trigonal AlGa2Pt2 (P3m1, No. 156) by r²SCAN+rVV10 => E_form -0.77 eV per atom
tetragonal Cu3Ga3P8S4Si5 (I-4, No. 82) by HSE06 => hole Fermi surface complexity factor (HSE06) 5.1, HSE06 hole effective mass along the lightest direction 0.66 mₑ, HSE06-calculated hole mass mh along the highest-mass direction 1.93 mₑ, HSE06 minimum direct VB1–VB2 splitting near the VBM 0.00 eV, assured hole complexity factor calculated with the HSE06 hybrid functional 4.1, assured HSE06 hole DOS effective mass 2.13 mₑ
rhombohedral C2MgO6Sn (R-3, No. 148) by HSE06 => volume 11.5 Å³/atom
Ba5Lu2Hf2O11F2 (I4/mmm) by r2SCAN => theoretical density 7.57 g cm⁻³, cohesive energy (E_coh) 6.56 eV per atom
orthorhombic Ga2Ir3Sc (Cmmm, No. 65), (111) slab by r2SCAN => E_surf 1.83 J m⁻²
triclinic Ge6SbSc3Te12 (P-1, No. 2) by r²SCAN+rVV10 => theoretical density 5.80 g cm⁻³, signed distance to the hull of all other phases (positive above) 53 meV per atom, cohesive energy (E_coh) 3.67 eV per atom
FeNi2Zn (I4/mmm), (112) surface by r2SCAN => vacuum work function 4.84 eV
hexagonal KLa3Te4 (P6_3/mmc, No. 194) by r²SCAN+rVV10 => G 19 GPa, tensile modulus 49 GPa
monoclinic CrMnSi2 (P2_1, No. 4) by BEEF-vdW => volume 12.0 Å³/atom
Ac6WO12 (R-3) by r2SCAN => bulk modulus B 118 GPa
orthorhombic GaMn2O6 (Pnma, No. 62), V_O^{0} by r2SCAN => M_tot(with vacancy) − M_tot(pristine) 2 Bohr magnetons
Al2Si2O7 (C2/c) by HSE06 => calculated band gap 7.17 eV
orthorhombic MoO8Ta2 (Cmcm, No. 63) by r²SCAN+rVV10 => calculated band gap 1.66 eV
ZnNiIn4Al4F30 (P-1), (11-2) surface by r²SCAN+rVV10 (remark: about 0.9 eV more on a face of like energy) => ionization potential (semilocal DFT) 9.17 eV, electron affinity (semilocal DFT) 8.03 eV
monoclinic O6ReTa (P2_1, No. 4) by HSE06 => calculated band gap 2.32 eV
Sr2CrRuO8 (I-4m2) by HSE06 => calculated band gap 2.41 eV